* Y4C5 [No. 55], substitutional hafnium impurity at the yttrium site (Hf_Y) (5-fold site), 1 of 16 replaced: r2SCAN (remark: doubtful: the cells may differ in a second way, such as a distortion that only some of them made, so their differences needn't come from the stated change) DOS within ~0.4 eV of EF 0.288 states/eV per atom